Computed values

compound, space group, theory, Vickers hardness H_V from an empirical formula [GPa], longitudinal acoustic velocity (polycrystalline average) [km/s], transverse sound velocity v_t of the polycrystalline aggregate [km/s], Debye temperature from elastic constants [K]
GaAl3As2PSb, Pm, HISS, 6.981, 5.869, 3.397, 392.0
In4P3Sb, #215, GGA-PBEsol, 4.092, 4.314, 2.311, 254.4